First-principles data

Crystal & Symmetry & Method & Remark & Excess enthalpy over a mechanical mixture of Pm-3m RbCdF3 and Pm-3m KCdF3 [meV atom⁻¹] \\
\hline
Cd2RbKF6 & Fm-3m & DFT-PBEsol & doubtful: the cell and its end members may not have kept one structure & 0.221 \\